1. MgPd5Bi (P4/mmm): r²SCAN electronic density of states near the Fermi level (within about 0.4 eV) 0.446 states/eV per atom
2. calcium wolframate (P2/c), (010) face, 5.8 Å film: PBEsol ionization energy 7.6 eV
3. Cu2AgAuGa4O8 (C2/m): PBE0+SOC calculated bandgap 2.8 eV
4. CoNiSi4 (Pmmn), (100) face, 5.6 Å film: r²SCAN WF 5.0 eV
5. MoWRh4 (P-1): WC electronic density of states near the Fermi level (within about 0.4 eV) 0.763 states/eV per atom
6. BaFeO3 (Pm-3m), Co(Fe) center, 25% Co: HSE06 M_tot per cell 11 μ_B, maximum site-projected spin moment 3.498 μ_B
7. La6Co2Pd, (11-20) surface slab, about 14 Å thick ({10-10} on the underlying hexagonal axes), with Y for the outermost La: PBEsol WF 2.9 eV
8. NiS6F2 (C2/m), Co(Ni) center, 1 in 4: PBEsol+DMFT (remark: not the ground state) maximum dynamically screened moment of a d shell in the paramagnetic state 2.911 μ_B, instantaneous d-shell moment (maximum over sites) 2.933 μ_B